Calculated properties

- Nb2Au (space group I4/mcm): MACE-MPA-0 (machine-learned potential) formation energy 0.1 eV per atom
- PtPd3Bi8 (space group R-3), Cd substituting for Bi (next to 1 Bi and 3 Pd), 1 in 16: v2-sregTM density of states within about 0.4 eV of the Fermi level 0.475 states/eV per atom
- Tl2Cr2PbO8 (space group R-3m), neutral Cr on the Tl site, calculated in a cell of 26 atoms: PBEsol net spin moment of the cell 5 μB, largest spin moment on one atom 2.415 μB
- Zr2AuAg (space group I4/mmm), Zn replacing Ag, site fraction 1/8: HSE06 substitution energy -0.5 eV
- Mg4Au2In (space group R-3m), neutral Mg vacancy (10-fold site), calculated in a cell of 28 atoms: LDA density of states within about 0.4 eV of the Fermi level 0.328 states/eV per atom
- SrZn2F6(11-20) surface (space group P-31m), 8.0 Å thick: HSE06 theoretical band gap 6.6 eV
- Cd3Hg2Se5 (space group Cm), In replacing Cd (site 2 of 2), site fraction 1/9: AM05 (remark: doubtful: it includes the strain energy of another functional's geometry) substitution energy 0.4 eV
- BiSb7 (space group R3m): PET-OMAD-S (machine-learned potential) volume 30 Å³ per atom
- α-Gd2S3: HSE12 net magnetic moment 2.8 μB per atom
- Y3TiGa12 (space group P4/mmm), neutral N in an interstitial position, 32-atom supercell, elemental reference states: LDA (remark: doubtful: it includes the strain energy of another functional's geometry) formation energy -0.2 eV
- Ni3Cu2Ga (space group Cmmm): PBEsol formation energy -0.2 eV per atom
- BaTiO3(001) surface (space group C2/m), 18.1 Å thick: GAM electron affinity 2.7 eV [measured: BaTiO3 (phase not stated): electron affinity 3.82 eV (conduction band minimum relative to vacuum)]